With unimolecular rate theory on ωB97M-V//PBE0-D3(BJ), we obtain for gaseous Cu(P(CH3)3)(acac) (10 Pa in 100 Pa of N2, acac: acetylacetonate) (remark: this method missed its lab check on main-group rates) a log10 of the upper limit to the total single-step unimolecular decomposition rate in s⁻¹ at 100 °C of -5.6, a log10 of the upper limit to the total single-step unimolecular decomposition rate in s⁻¹ at 200 °C of -0.7, a log10 of the upper limit to the total single-step unimolecular decomposition rate in s⁻¹ at 300 °C of 2.6, a log10 of the upper limit to the total single-step unimolecular decomposition rate in s⁻¹ at 400 °C of 4.8 and a lower-limit temperature for total one-step unimolecular decomposition at 0.01 s⁻¹ of 170 °C.

Calculations on SiHN(C(CH3)(NCH3))(CH3) on the CoSi(100) surface terminated by both Co and Si with r²SCAN+rVV10//rev-vdW-DF2 (remark: the same calculation in rev-vdW-DF2 missed its lab check; the slab's lower magnetic state isn't used) yield a formation energy relative to CH4(g), NH3(g), SiH4(g) and H2(g) of 2.48 eV.